{"formula": "θ-Al2O3", "case": "aluminum–oxygen divacancy (V_Al–V_O), charge 0, spin 1/2, on the Al site with 4 O at a mean 1.77 Å and the O site with 3 Al at a mean 1.83 Å, about Cs symmetry, nucleus: Al with 6 O at 1.85 to 2.04 Å, 1.89 Å from the atom with the most spin, mean of 2 alike", "xc": "HSE06", "remark": "the isotropic part lacks core polarization", "²⁷Al isotropic hyperfine coupling constant [MHz]": -24.6, "b(²⁷Al) = (A∥ − A_iso)/2 [MHz]": 1.23}
{"formula": "wurtzite AlN", "sg": "P63mc", "case": "vacancy of Al next to interstitial H, charge +1, spin 3/2, about Cs symmetry, nucleus: Al with 4 N at 1.87 to 1.89 Å, 1.89 Å from the atom with the most spin", "xc": "r2SCAN on HSE06 geometries", "remark": "a state with opposed spins is lower; the ground state is unsure; the isotropic part lacks core polarization", "²⁷Al isotropic hyperfine coupling constant [MHz]": -9.73, "b(²⁷Al) = (A∥ − A_iso)/2 [MHz]": 0.29}
{"formula": "monoclinic HfO2", "sg": "P21/c", "case": "Al on Hf's site next to N on O's site, charge +3, spin 1/2, on the O site with 3 Hf at a mean 2.08 Å, about C1 symmetry, nucleus: Al with 4 O at 1.81 to 1.89 Å and 1 N at 1.92 Å, part of the defect, 1.92 Å from the atom with the most spin", "xc": "r2SCAN on HSE06 geometries", "remark": "the isotropic part lacks core polarization", "²⁷Al isotropic hyperfine coupling constant [MHz]": 14.8, "b(²⁷Al) = (A∥ − A_iso)/2 [MHz]": 3.74}